Q: What does HSE06 give for C<sub>13</sub>H<sub>9</sub>NO<sub>5</sub> (P-1)?
A: The theoretical E<sub>g</sub> is 3.60 eV.

Task: estimate the r2SCAN+rVV10 result for KLiMg<sub>2</sub>Br<sub>6</sub> (C2/c).
Answer: mean net atomic charge of K from Bader analysis 0.85 e, mean net atomic charge of Li from Bader analysis 0.90 e, mean net atomic charge of Mg from Bader analysis 1.70 e and mean net atomic charge of Br from Bader analysis -0.86 e

Task: estimate the r²SCAN result for AuZnAl<sub>4</sub> (P4/mmm).
Answer: ε<sub>1</sub> at 633 nm 13 and imaginary dielectric function ε<sub>2</sub>(633 nm) 13

Q: What does r2SCAN+U shifted to the HSE06 gap give for KTlUBr6 (P-31c)?
A: The direct-transition absorption onset at α = 1 × 10⁴ cm⁻¹ is 3.69 eV, the theoretical absorption onset relative to the band gap is 0.74 eV, the direct-transition absorption onset at α = 10 × 10⁴ cm⁻¹ is 4.55 eV, the α<sub>direct</sub> at λ = 589 nm is 0.00 per μm and the ideal solar conversion efficiency of a 0.5 micron thick PV cell without phonon-assisted absorption is 1.4 %.

Task: estimate the r²SCAN result for MgRuIn<sub>4</sub> (I4/mcm).
Answer: interband ε<sub>2</sub> averaged over 800–2500 nm 36

Task: estimate the r2SCAN+rVV10 result for CsMgCl<sub>3</sub> (P6<sub>3</sub>/mmc).
Answer: K<sub>0</sub> 20 GPa

Task: estimate the r2SCAN+rVV10 result for PdSeO<sub>3</sub> (C2/m).
Answer: pressure derivative of the band gap -125 meV/GPa, theoretical dE_g/d ln V 3.98 eV, theoretical hydrostatic deformation potential of the lowest direct gap (dE/d ln V) 3.98 eV and hydrostatic bulk modulus 31.7 GPa

Task: estimate the r2SCAN shifted to the HSE06 gap result for K<sub>2</sub>CaTiO<sub>4</sub> (Pmn2<sub>1</sub>).
Answer: direct-transition absorption onset at α = 1 × 10⁴ cm⁻¹ 5.91 eV, theoretical absorption onset relative to the band gap 0.87 eV, direct-transition absorption onset at α = 10 × 10⁴ cm⁻¹ 6.42 eV, α<sub>direct</sub> at λ = 589 nm 0.00 per μm and ideal solar conversion efficiency of a 0.5 micron thick PV cell without phonon-assisted absorption 0.0 %